First-principles data

| compound | space group | system | functional | remark | result |
|---|---|---|---|---|---|
| β-Si3N4 | P63/m | C on Si's site next to a vacancy of N, charge 0, spin 1/2, on the N site with 3 Si at a mean 1.73 Å, about Cs symmetry, nucleus: N with 1 C at 1.45 Å and 2 Si at 1.76 Å, 1.45 Å from the atom with the most spin | HSE06 | - | principal ¹⁴N hyperfine value (smallest in size) 15.9 MHz; principal ¹⁴N hyperfine value (middle in size) 16.1 MHz; principal ¹⁴N hyperfine value (largest in size) 29.1 MHz; core-polarization part of the isotropic ¹⁴N hyperfine coupling -3.14 MHz |
| TaN | P-6m2, #187 | freestanding 0.72-nm-thick (0001)-oriented thin film, 5 atomic layers, both faces Ta-terminated | r2SCAN | magnetic here, unlike the bulk, perhaps spuriously | relaxed interlayer spacing (layers 1 and 2 from the top) 1.470 Å; relaxed interlayer spacing (layers 2 and 3 from the top) 1.422 Å; relaxed interlayer spacing (layers 3 and 4 from the top) 1.422 Å |
| amorphous HfOF2 | - | ligand transfer F* + AlCl(CH3)2 → CH3* + AlFCl(CH3), which hands CH3 to a top Hf atom (originally bonded to 6 F), 1.39 nm² cell | r²SCAN+rVV10 | this method missed its lab check on barriers; a higher saddle may lie on the way; a lower path may exist; one site of one small amorphous model; the barrier may be largely the molecule's release from another site | activation barrier (from the adsorbed state) 1.21 eV; transition-state energy (relative to the separated reactants) -0.80 eV; reverse barrier (from the adsorbed products) 1.38 eV; overall barrier (largest rise from any state to a later one, desorption included) 2.58 eV |
| CH<sub>2</sub> on the hydroxylated (001) facet of anatase-phase TiO<sub>2</sub> carrying 4.7 terminal OH groups per nm² | - | coverage 0.78 per nm², intact | ωB97M-V//r²SCAN+rVV10 | not checked against measurements; the real surface's reconstruction is left out; at best metastable, as a reacted form is lower in r2SCAN+rVV10 | adsorption energy (negative if bound) -2.66 eV |
| Si | Fd-3m, #227 | Sb substituting for Si at the Lomer dislocation, Burgers vector 1/2⟨110⟩, line along ⟨110⟩, glide plane (001), core structure: 5/7 ring, one defect per 15.4 Å of line | HSE06 on r²SCAN geometries | the same calculation in r2SCAN missed its lab check; the crystal between the cell's cores is strongly sheared | binding energy to the dislocation (positive if they attract, Fermi level 0.23 eV above the valence band) 0.55 eV; binding energy to the dislocation (positive if they attract, Fermi level 0.93 eV above the valence band) 0.65 eV |
| H interstitial near the amorphous Al<sub>2</sub>O<sub>3</sub>/amorphous InGaZn<sub>4</sub>O<sub>7</sub> interface | - | 1.2 Å into the amorphous InGaZn4O7 from interface 1, bonded to 1 O at charge +1, bonded to 1 In at charge -1 | HISS | one site in one model; shallow levels aren't counted; its depth differs with its charge | stable charge across the gap of amorphous InGaZn4O7 1 e |
| aqueous C2H3O3⁻ | - | singlet, protonated at alcohol O; ligand, in any protonation state: glycolate | ωB97M-V/SMD//B3LYP-D4 with no outer waters | - | HOMO energy -9.663 eV; LUMO energy (may be a diffuse state) 1.121 eV; continuum solvation energy -275.6 kJ/mol; dipole moment (about the center of mass) 4.49 D |
| nitrogen-doped polar orthorhombic ZrO<sub>2</sub> (space group Pca2_1), N on 3.12% of anion sites, compensating V_O on 1.56% of O sites | - | (001) film at -2% biaxial strain, Zr32O61N2 cell, single domain, axis 1 the long one and 3 along the polarization as counted from fluorite | r2SCAN | not checked against measurements | elastic constant C11 428 GPa; elastic constant C22 395 GPa; elastic constant C33 419 GPa; elastic constant C23 152 GPa; elastic constant C13 133 GPa; elastic constant C12 192 GPa |